Calculated properties

According to HSE, Bi4 Ce3 Pt3 in I$\bar{4}$3d, #220 has a sizes of the largest moments within atomic spheres (Ce) of 0.99 μB. According to r2SCAN+U, MnAlO4 in I41md has a states at the Fermi level of 0.32 per eV per atom. At the r2SCAN+rVV10 level, Be1 Cs2 S4 V1 in Fddd, #70 shows a spin polarisation of current of 100 %. At the r2SCAN+rVV10 level, Au1 O5 Se2 in C2/c, #15 shows a shear modulus of 15.8 GPa, a Young's modulus of 39.8 GPa, a Poisson ratio of 0.26, a density of 6.05 g/cm³, a hydrostatic bulk modulus of 27.9 GPa and a universal anisotropy index of 0.75.